| Compound | Case | Functional | Distance from the C solute to the nearest Ni atom [Å] | Distance from the C solute to the nearest Al atom [Å] | Carbon solute atomic volume from Voronoi analysis [Å^3] |
|---|---|---|---|---|---|
| C interstitial solute at the Sigma 5 (310) symmetric tilt grain boundary with tilt axis [001] in CsCl-type NiAl | most favorable segregation site, 1 solute per 0.78 nm² | r²SCAN | 2.05 | 2.20 | 7.8 |